DFT results

- MgZn3Se4 (space group P-43m), Mo on Zn's site, an ordered alloy: HSE06 distance from the Mo atom to its nearest neighbour, Se (charge -1) 2.62 Å, displacement of the Mo atom from the lattice site (charge -1) 0.03 Å
- 2H-tungsten diselenide (space group P63/mmc), Mo_i: HSE06 distance from the Mo atom to its nearest neighbour, Se (charge +3) 2.56 Å, distance from the Mo atom to its nearest neighbour, Se (charge +2) 2.58 Å, distance from the Mo atom to its nearest neighbour, Se (charge +1) 2.63 Å, distance from the Mo atom to its nearest neighbour, Se (charge 0) 2.42 Å, distance from the Mo atom to its nearest neighbour, Se (charge -1) 2.37 Å